Simulation summary

[r2SCAN] VReS3Se (space group No. 156), fixed WReS3Se cell (remark: doubtful: the cells may be in different spin or electronic states, so their differences needn't come from the stated change): electronic density of states near the Fermi level (within about 0.2 eV) = 0.560 states/eV per atom
[HSE06+D3(BJ)] 1T-NbTe2 (space group No. 164), ε_[1-100] = -1%, uniaxial: electronic density of states near the Fermi level (within about 0.2 eV) = 0.498 states/eV per atom, Fermi velocity averaged over the Fermi surface = 5.879 10⁵ m/s, elastic strain energy = 0.717 meV atom⁻¹, uniaxial stress σ (positive in tension) = -1.038 GPa
[HISS+SOC] In2Bi (space group No. 194): electronic density of states near the Fermi level (within about 0.2 eV) = 0.372 states/eV per atom
[r2SCAN+SOC] Ba4LiZn (space group No. 123): electronic density of states near the Fermi level (within about 0.2 eV) = 1.176 states/eV per atom